cubic Y2O3 in Ia-3, Sb on Y's site, charge +1, spin 1/2, on the Y site with 6 O at a mean 2.28 Å, about C3 symmetry, nucleus: Y with 6 O at 2.23 to 2.40 Å, 3.52 Å from the atom with the most spin, mean of 3 alike / DD-PBE0 on HSE06 geometries (remark: this charge is never the stable one; the isotropic part lacks core polarization) / A_iso(⁸⁹Y) -1.89 MHz / Y-89 axial HFCC b (A∥ = a_iso + 2b) -0.16 MHz
HfO2 in Pca2_1, no. 29, complex formed by Y incorporated on the Hf sublattice and Si incorporated on the Hf sublattice, charge 0, spin 1/2, about C1 symmetry, nucleus: Y with 8 O at 2.21 to 2.81 Å, part of the defect, 4.44 Å from the atom with the most spin / DD-PBE0 on HSE06 geometries (remark: a lower, rearranged state exists; the electron may be partly the host's own; the isotropic part lacks core polarization) / A_iso(⁸⁹Y) 0.09 MHz / Y-89 axial HFCC b (A∥ = a_iso + 2b) 0.03 MHz